DFT results

When hydrolysis of the Si–Ge bond in the SiGe cluster model SiH₂F-GeH₃ by H2O in aqueous solution (3 additional explicit water molecules, pure water, associative mechanism) is calculated with DLPNO-CCSD(T)/CBS//B3LYP-D4 plus ωB97M-V/SMD solvation (remark: this method missed its lab check; the change with temperature is unreliable; ωB97M-V's barriers for Ge and SiGe are far above those from measured etch rates), the log10 of the per-bond transition state theory rate in s⁻¹ at 80 °C in pure H2O is -1.0 and the log10 of the per-bond transition state theory rate in s⁻¹ at 160 °C in pure H2O is -0.1.
We ran PBE0-D3(BJ)/SMD//B3LYP-D4 on the breaking of the In-As bond in a cluster model of InAs, In(OH)₂(H₂O)-AsH₂, on reaction with HF in the aqueous phase (3 added explicit waters, c(etchant) = 1 mol/L, via initial addition of the new group to the metal) (remark: this method missed its lab check; the metal has fewer neighbors than in many solids, so may react far more easily than its film; the metal may hold too few waters; ωB97M-V's barriers on metals are below measured ones) and found that its activation free energy at 25 °C (largest rise from the reactants or any earlier minimum, on or off the pathway) is 95.6 kJ/mol and its log10(k_Eyring/s⁻¹) per bond at 25 °C with 1 mol/L etchant is -4.0.
We ran ωB97M-V//ωB97X-D3(BJ) on the gas-phase ion-pair formation e⁻ + AcOnBu → CH3C(O)OCH2⁻ + nPr⁺ (rearranged) + e⁻ (parent molecule: butyl acetate) (remark: not checked against measurements) and found that its minimum energy thermochemically required for the reaction at 0 K is 10.29 eV.
When adsorbed layer of N atoms on Ru(101̄1) (slab area 0.93 × 10⁻¹⁴ cm² per cell) is calculated with RPBE//rev-vdW-DF2 (remark: the surface itself rearranges), the E_form per adsorbate (mean, 15.1 nm⁻², N₂(g) reference) is 0.52 eV and the E_form per adsorbate (mean, 16.2 nm⁻², N₂(g) reference) is 0.64 eV.
We ran HSE06 on a Mn dopant on a Ga site in GaN and found that its minimum Mn–N interatomic distance in charge state -1 is 2.06 Å and its off-centre displacement of the Mn atom at charge -1 is 0.01 Å.
We ran scalar-relativistic Hartree-Fock on an isolated pair of neutral Ba and W atoms (lowest electronic state found, relative to the separate atoms) (remark: not checked against measurements; lacks spin-orbit coupling, which matters here) and found that its interatomic potential at 1.2 Å is 143.6 eV, its interatomic potential at 1.3 Å is 96.28 eV, its interatomic potential at 1.4 Å is 64.98 eV, its interatomic potential at 1.5 Å is 43.95 eV, its interatomic potential at 1.6 Å is 29.81 eV and its interatomic potential at 1.8 Å is 14.20 eV.
We ran rev-vdW-DF2//r2SCAN+rVV10 on the reaction [S]* + Ta(NtBu)(NMe2)3 → NMe2* + [S]Ta(NtBu)(NMe2)2 (Ta(NtBu)(NMe2)3 = (tert-butylimido)tris(dimethylamido)tantalum) at a full inhibitor layer of butanethiol (bound by BuSH → C4H9* + S* + ½ H2; 2.7 per nm²), less one molecule per cell, on clean W(110) (1.48 nm² of surface per supercell) (remark: not checked against measurements) and found that its apparent activation energy relative to the separated reactants is -0.33 eV, its barrier height measured from the adsorbed state is 0.44 eV and its energy of the separated products relative to the separated reactants is 2.63 eV.
We ran transition-state theory on ωB97M-V//r2SCAN+rVV10 with a CCSD(T) cluster correction on the reaction O-Si(nPr)Cl2* + H2O → O-SiCl2(OH)* + C3H8 (co-reactant's ligand exchange; following O-H* + Si(nPr)Cl3 → O-Si(nPr)Cl2* + HCl; the grafted Si is bonded to one O of the surface) on OH-terminated α-cristobalite SiO₂(101), 4.9 single SiOH/nm² (slab model with a 1.63 nm² lateral cell) (remark: r2SCAN+rVV10 missed its lab check on barriers; a higher saddle may lie on the way) and found that its log10(k/s⁻¹) from the adsorbed state at 300 °C is -9.2 and its log10(k/s⁻¹) from the adsorbed state at 400 °C is -6.2.
We ran ωB97M-V//ωB97X-D3(BJ) on gaseous CoCp(CO)(PH3) (name: carbonyl(cyclopentadienyl)(phosphine)cobalt) (remark: not checked against measurements; the double hybrid and the other functionals disagree; spin-contaminated) and found that its EA_adiab is 0.32 eV.
When a pair of neutral Lu and Os atoms in vacuum (lowest-energy electronic solution found, head-on encounter, energy as E_CM) is calculated with scalar-relativistic ωB97M-V (remark: not checked against measurements), the minimum interatomic separation R_min in a collision at 300 eV is 0.973 Å, the minimum interatomic separation R_min in a collision at 1000 eV is 0.754 Å and the minimum interatomic separation R_min in a collision at 3000 eV is 0.575 Å.
We ran rev-vdW-DF2 with spin-orbit coupling on monolayer MoS2 on a polar monolayer of α-In2Se3 (√7×√7 on 2×2 cells, rotated by 19°, the polar layer strained to fit, the polar layer's dipole towards MoS2, which lies on its fourfold side) (remark: not checked against measurements) and found that its theoretical bandgap is 0.8 eV.
We ran r2SCAN+rVV10 on a neutral Ge atom on Si's site in unpassivated Si(111)-2×2 surface with silicon adatoms (slab model with a 1.54 nm² lateral cell) and found that its mean length of the Ge atom's bonds to the host (in an adatom's place) is 2.55 Å, its mean length of the Ge atom's bonds to the host (in the top atomic layer (a site that bears an adatom)) is 2.47 Å, its mean length of the Ge atom's bonds to the host (in the top atomic layer (a threefold site)) is 2.42 Å, its average germanium–host bond length (germanium in the second atomic layer) is 2.44 Å, its average bond length between Ge in the third atomic layer and its host neighbors is 2.41 Å and its average bond length between a Ge atom in the sixth atomic layer and its host neighbors is 2.39 Å.